Computed values

Formula	Space group	Functional	Result
Ge2SbGaTe5	P3m1	rev-vdW-DF2	mean atomic volume 28.3 Å^3/atom
InSc2Y2N5	R3m, no. 160	PET-OMat-S (machine-learned potential)	formation energy per atom -1.41 eV per atom